Calculated properties

When a C atom (bonded to 2 O and C) of intact adsorbed acetic acid on hydroxylated m-HfO₂(1̄11) termination (per nm²: 2.3 terminal OH, 2.3 μ-OH, 2.3 H₂O) (surface concentration Γ = 0.76 nm⁻²) is calculated with r²SCAN+rVV10 (remark: at best metastable, as a reacted form is lower), the shortest bond length C-O is 1.25 Å, the longest bond length C-O is 1.28 Å, the bond length C-C is 1.49 Å and the height above the adsorbate-free surface's top heavy atom is 1.2 Å.